Computed values

Task: estimate the r2SCAN result for nitrogen incorporated on the oxygen sublattice complexed with phosphorus incorporated on the silicon sublattice (NO–PSi) in hafnon (HfSiO4) (remark: N_O–P_Si(-4) has rearranged away from the named sites; some electrons of N_O–P_Si(-4) may be the host's own; some electrons of P_Si(-3) may be the host's own).
Answer: complex binding energy (energy cost of separating the pair) for N_O (q = -1) + P_Si (q = -3) -> (N_O–P_Si) (q = -4) -0.54 eV